When 4H-ZnS (-0.8% uniaxial strain along [0001]) is calculated with MGGAC, the calculated energy gap is 3.40 eV. Measurements on unstrained ZnS (4H, P63mc) find a band gap of 3.85 eV. We ran hybrid DFT (HSE06) on YAl2Ga2N5 (R3m) and found that its calculated energy gap is 3.14 eV. When Cu4BP (P4/mmm, no. 123) is calculated with hybrid DFT (HSE06), the calculated energy gap is 0.00 eV. When ordered Sn0.5Ge0.5O2 (Cmmm, no. 65) (+1.5% biaxial strain in the (001) plane) is calculated with B1WC, the calculated energy gap is 2.44 eV. We ran GAM on HfThCl8 (I-4m2, no. 119) (+1% biaxial strain in the (110) plane) and found that its calculated energy gap is 3.20 eV. When Rb2AcBiS4 (P2/m, no. 10) is calculated with r2SCAN+SOC, the calculated energy gap is 1.80 eV. When GeTe2 (Fdd2, no. 43) (-3% biaxial strain in the (001) plane) is calculated with WC, the calculated energy gap is 0.50 eV. Measurements on GeTe2 (phase not stated) find an optical gap of 0.84 eV (film, annealed at 60 °C, partly crystallised, Tauc plot). When BaCaNi2Si2 (P4mm) is calculated with OFR2, the calculated energy gap is 0.00 eV. When hexagonal Fe3Sn (-2.4% biaxial strain in the (0001) plane) is calculated with hybrid DFT (HSE06), the calculated energy gap is 0.00 eV. We ran hybrid DFT (HSE06) on ZnSiPAs (Cc, no. 9) and found that its calculated energy gap is 1.82 eV. When half-Heusler TiIrAs (F-43m, no. 216) is calculated with hybrid DFT (HSE06), the calculated energy gap is 1.71 eV. We ran rVV10 on ZrTi2Se3H3I3 (Cm) and found that its calculated energy gap is 0.84 eV.